{"formula": "ordered Sn0.5Ge0.5Te", "sg": "Pmn21", "case": "+0.8% biaxial strain in the (010) plane", "xc": "optB88-vdW", "volume [Å³/atom]": 33}
{"formula": "ScNaZr2O6", "sg": "I-42m", "xc": "optB88-vdW", "remark": "doubtful: it includes the strain energy of another functional's geometry", "formation energy [eV/atom]": -3.4}